First-principles data

| formula | case | functional | mean nearest-neighbour distance [Å] | average Ni-site bond length (8 nearest neighbors) [Å] |
|---|---|---|---|---|
| β-AlNi | on the lattice of AlCu | GGA-PBEsol | 2.555 | 2.555 |